At the DFT-r2SCAN level, a neutral La vacancy defect (site 2 of 3) in La₃LuO₆ in Pm, no. 6 (periodic cell with 30 atoms) (remark: doubtful) shows a M_tot per cell of 3 μB.

According to DFT-r2SCAN, a substitutional Pb impurity at the Al site (next to 3 C) in Al₆C₃N₂ in R3̄m, no. 166 (1/18 substitution) (remark: doubtful: the moment doesn't fit the electron count, so bands are partly filled on this k-mesh) has a M_tot per cell of 0.625 μB and a largest local magnetic moment (spin contribution) of 0.013 μB.

According to DFT-PBEsol, a substitutional Pb impurity at the Fe site (site 2 of 2) in ordered Rb₀.₅K₀.₅FeSe₂ in C2, no. 5 (1/8 substitution) has a M_tot per cell of 4 μB and a largest local magnetic moment (spin contribution) of 2.939 μB.

At the DFT (LDA) level, a substitutional Bi impurity at the Sn site in MgGa₂SnN₄ in I4̄2m, no. 121 (1/4 substitution) (remark: doubtful) shows a M_tot per cell of 0.092 μB and a largest local magnetic moment (spin contribution) of 0.013 μB.

According to optPBE-vdW, neutral F at an interstitial site in LiBaP in P6₃/mmc, no. 194 (periodic cell with 24 atoms) (remark: doubtful: the moment doesn't fit the electron count, so bands are partly filled on this k-mesh) has a M_tot per cell of 0.632 μB and a largest local magnetic moment (spin contribution) of 0.082 μB.

According to r2SCAN+D3(BJ), a substitutional Ga impurity at the Sn site in Cs₂SnCl₃Br in I4mm, no. 107 (1/5 substitution) has a M_tot per cell of 0.956 μB and a largest local magnetic moment (spin contribution) of 0.311 μB.

At the DFT-HSE06 level, a substitutional Pb impurity at the In site (site 3 of 5) in ordered InP₀.₄Sb₀.₆ in Cm, no. 8 (1/15 substitution) (remark: doubtful) shows a M_tot per cell of 0.999 μB and a largest local magnetic moment (spin contribution) of 0.055 μB.

According to r2SCAN+D3(BJ), a substitutional Cu impurity at the Ge site in γ-Mg₂GeO₄ (1/8 substitution) has a M_tot per cell of 3 μB and a largest local magnetic moment (spin contribution) of 1.109 μB.

According to SOGGA11, a substitutional Rh impurity at the Cu site in wurtzite-stannite Cu₂CdSiS₄ (1/8 substitution) has a M_tot per cell of 2 μB and a largest local magnetic moment (spin contribution) of 1.119 μB.

According to EV93, a neutral Mn interstitial in Cs₂LiMnH₆ in P3̄, no. 147 (periodic cell with 30 atoms) has a M_tot per cell of 8.998 μB and a largest local magnetic moment (spin contribution) of 3.698 μB.

At the rVV10 level, a substitutional Al impurity at the Se site in AgSe₂NbO₇ in Cmcm, no. 63 (1/8 substitution) shows a M_tot per cell of 1 μB and a largest local magnetic moment (spin contribution) of 0.287 μB.

At the AM05 level, neutral Cu at an interstitial site in Ba₂SrB₂O₆ in C2/m, no. 12 (periodic cell with 33 atoms) (remark: doubtful) shows a M_tot per cell of 0.325 μB and a largest local magnetic moment (spin contribution) of 0.081 μB.

According to MS-PBEl, Cu substituting for Ni in Rb2NiF4 in I4/mmm (1 in 4) has a M_tot per cell of 1 μB and a largest local magnetic moment (spin contribution) of 1.709 μB.

According to DFT-PBEsol, a neutral F vacancy in PbCo2F6 in P-31m (27-atom cell) has a M_tot per cell of 17 μB and a largest local magnetic moment (spin contribution) of 2.555 μB.

At the DFT-r2SCAN level, a substitutional Sn impurity at the Sb site (site 4 of 5) in Ga₃Al₃PSb₅ in Pmm2, no. 25 (1/10 substitution) (remark: doubtful) shows a M_tot per cell of 0.111 μB and a largest local magnetic moment (spin contribution) of 0.018 μB.

At the DFT-r2SCAN level, a substitutional Bi impurity at the Se site (site 2 of 3) in ordered Cd₀.₇₅Zn₀.₂₅S₀.₂₅Se₀.₇₅ in P3m1, no. 156 (1/12 substitution) (remark: doubtful: the moment doesn't fit the electron count, so bands are partly filled on this k-mesh) shows a M_tot per cell of 0.778 μB and a largest local magnetic moment (spin contribution) of 0.248 μB.

At the SOGGA11 level, a neutral Rh vacancy defect in LiZrRhSn in F4̄3m, no. 216 (periodic cell with 32 atoms) (remark: doubtful) shows a M_tot per cell of 0.000 μB and a largest local magnetic moment (spin contribution) of 0.000 μB.

At the optPBE-vdW level, a substitutional Li impurity at the Mg site in MgCeNi₄ in F4̄3m, no. 216 (1/8 substitution) (remark: doubtful) shows a M_tot per cell of 1.022 μB.

According to WC, a substitutional Ir impurity at the In site in cubic InP in F4̄3m, no. 216 (1/16 substitution) (remark: doubtful: the moment doesn't fit the electron count, so bands are partly filled on this k-mesh) has a M_tot per cell of 0.592 μB and a largest local magnetic moment (spin contribution) of 0.179 μB.

According to DFT-r2SCAN, a substitutional Mn impurity at the Cu site (site 1 of 2) in β-Cu₃V₂O₈ (1/6 substitution) (remark: not the ground state) has a M_tot per cell of 8 μB and a largest local magnetic moment (spin contribution) of 3.395 μB.

According to optPBE-vdW, neutral Cu at an interstitial site in BeCdZn₂S₄ in R3m, no. 160 (periodic cell with 32 atoms) (remark: doubtful) has a M_tot per cell of 0.229 μB and a largest local magnetic moment (spin contribution) of 0.022 μB.

At the DFT (LDA) level, a substitutional As impurity at the S site in Ba₂SH₂ in P3̄m1, no. 164 (1/6 substitution) shows a M_tot per cell of 0.941 μB and a largest local magnetic moment (spin contribution) of 0.291 μB.

At the DFT (LDA) level, a substitutional Cu impurity at the Cd site in wurtz-stannite Ag₂CdSiS₄ (1/4 substitution) (remark: doubtful) shows a M_tot per cell of 0.000 μB and a largest local magnetic moment (spin contribution) of 0.000 μB.

At the DFT-PBEsol level, a substitutional P impurity at the O site (next to 1 W) in wolframite-type MgWO₄ in P2/c, no. 13 (1/16 substitution) shows a M_tot per cell of 1 μB and a largest local magnetic moment (spin contribution) of 0.310 μB.